[vdW-DF-cx] germanium diselenide (GeSe2) (P-3m1, #164): bulk modulus = 44 GPa
[GGA-PBE] ScSn3Ge4 (Pm-3m) (remark: doubtful): density of states within about 0.2 eV of the Fermi level = 0.636 states/eV per atom